| Compound | Space group | Theory | Remark | Result |
|---|---|---|---|---|
| LiGaAl₂O₅ | Ima2 | DFT-r2SCAN | without LO-TO splitting | highest zone-center phonon 890 cm-1 |
| TiNi₈Ga₃ | P2/m | DFT-r2SCAN | - | formation energy -0.39 eV/atom |